Calculated properties

GGA-PBEsol gives the (11-20) surface of PTa [P-6m2] (8.2 Å film) (remark: doubtful) a density of states within about 0.2 eV of the Fermi level of 0.479 states/eV per atom.
PBE+D3 predicts that the (100) surface of Cd5S2Se2Te [I-4m2] (8.6 Å film) has an electron affinity of 4.2 eV.
LDA predicts that AlN3Sc2 [I4/mmm] (remark: doubtful: it includes the strain energy of another functional's geometry) has a formation energy of -2.0 eV/atom.
PET-MAD-S 1.6 (machine-learned potential) gives a neutral Te interstitial in GeSb2Te4 [R3m] (28-atom cell, from the pure elements) (remark: doubtful: it includes the strain energy of another functional's geometry) a formation energy of 2.1 eV.
revTPSS gives the (010) surface of AsGa2InP2 [Imm2] (8.0 Å film) an ionization potential of 4.9 eV.
GGA-PBE gives S2Se2Ta3 [Cm] a density of states within about 0.4 eV of the Fermi level of 0.458 states/eV per atom.
rigid-ion Morse (force field) predicts that SnGeSi6O16 [C2] has a bulk modulus of 8 GPa.
LDA predicts that the (100) surface of ordered Zr0.5Ti0.5Si [Pmn2_1] (3.7 Å film) has a density of states within about 0.2 eV of the Fermi level of 0.752 states/eV per atom.
GGA-PBE predicts that As_Si (site 1 of 2) in ordered Ba0.5Sr0.5Si2 [P2/m] (1 in 16) (remark: doubtful: it includes the strain energy of another functional's geometry) has a substitution energy of 0.0 eV.
GGA-PBE gives ilmenite-type O3SnZn [R-3] (remark: doubtful: it includes the strain energy of another functional's geometry) a formation energy of -1.4 eV/atom.
GGA-PBE predicts that the (110) surface of CoCrFeSi [F-43m] (6.0 Å film) (remark: doubtful) has a mean distance to the nearest neighbour of 2.393 Å, a distance between the film's outermost nuclei of 4.246 Å and a shortest distance between two atoms of 2.355 Å.
GGA-PBEsol gives neutral V_C (site 1 of 2) in 4H-CGe (under -2% of biaxial strain in the (0001) plane, 32-atom cell) a mean outward shift of the defect site's first shell of neighbours of -0.035 Å and a largest shift of a host atom of 0.053 Å.
GGA-PBEsol predicts that C substituting for N (next to 3 Hf and 3 Zr) in HfZrTiN3 [P3m1] (1 in 12) has a density of states within about 0.4 eV of the Fermi level of 0.333 states/eV per atom.
HSE predicts that GeN4Si2 [I-42d] has a calculated widest gap near the Fermi level of 4.666 eV and a calculated gap between filled and empty levels of 4.666 eV.
HSE gives neutral Cl_i in Cl5IMg3 [P31m] (27-atom cell) a calculated widest gap near the Fermi level of 3.792 eV, a calculated gap between filled and empty levels of 1.906 eV, a net spin moment of the cell of 1 μB and a largest spin moment on one atom of 0.441 μB.
GGA-PBE predicts that the (11-20) surface of CoRh [R-3m] (7.9 Å film) has a work function of 4.4 eV.
PET-OMAD-S (machine-learned potential) predicts that GaSb has a longitudinal speed of sound in a polycrystal of 3.851 km/s, a transverse speed of sound in a polycrystal of 2.161 km/s and an elastic Debye temperature of 234.4 K. In experiments on it, the longitudinal speed of sound is 4.26 km/s (298 K), the transverse speed of sound is 2.52 km/s and the Debye temperature is 269 K (cubic, 300 K).
PET-OMAD-S (machine-learned potential) gives In2PAs [I-42d] (remark: without LO-TO splitting) a highest zone-center phonon of 318 cm-1.
GGA-PBE predicts that N_O (6-fold site) in GaO6Sr2Ta [I4/m] (1 in 24) has a lattice constant a of 5.636 Å, a lattice constant c of 8.022 Å, a mean distance from the doped site to its 2 nearest neighbours of 1.994 Å and a change in volume per atom of 0.548 %.
MACE-MPA-0 (machine-learned potential) predicts that Si2CGe [Pmn21] has a formation energy of 0.3 eV/atom.
MACE-MPA-0+D3(BJ) (machine-learned potential) gives Al4AsGa2P2Sb3 [P1] a formation energy of -0.3 eV/atom.
GGA-PBEsol predicts that the (001) surface of NaCl-type BiLu (9.2 Å film) has a surface energy of 0.6 J/m2.
GGA-PBEsol gives the (100) surface of FeGe3La [I4mm] (6.5 Å film) a density of states within about 0.2 eV of the Fermi level of 0.800 states/eV per atom, a spin polarisation near the Fermi level of -51.08 % and a largest spin moment on one atom of 1.953 μB.
GGA-PBE predicts that ordered Ge0.5Si0.5O2 [P2_1] has a formation energy of -2.2 eV/atom.
r²SCAN predicts that neutral V_Ge (site 2 of 2) in ordered Ge0.375Si0.625 [Amm2] (32-atom cell) has a mean outward shift of the defect site's first shell of neighbours of -0.622 Å and a largest shift of a host atom of 2.206 Å.
GGA-PBEsol predicts that Sn substituting for Ga in LiPtGa2 [Fm-3m] (1 in 16) has a substitution energy of 0.6 eV.
r2SCAN+rVV10 gives CoNi2Si6 [Immm] a density of states within about 0.2 eV of the Fermi level of 0.125 states/eV per atom.
PET-MAD-S 1.6+D3(BJ) (machine-learned potential) gives BiInSb2Se2Te4 [Pm] a volume of 31 Å³/atom.
GGA-PBE gives a neutral C vacancy in Ta2CN [P3m1] (36-atom cell, from the pure elements) a formation energy of 0.4 eV.
HSE06@PBE gives tetradymite-type Sb2SeTe2 (under +2% of biaxial strain in the (0001) plane) a calculated gap between filled and empty levels of 0.112 eV.
optB86b-vdW gives Bi_Zn in LaOPZn [P4/nmm] (under -2.4% of biaxial strain in the (001) plane (on the ordered crystal's own axes), 1 in 8) (remark: doubtful: it includes the strain energy of another functional's geometry) a substitution energy of 3.9 eV.
LDA predicts that a 2D form of 2H-SSeW (3 layers) (remark: doubtful: the gap is so narrow that the bands may be inverted) has a hole mass (harmonic mean over directions) of 1.020 m_e.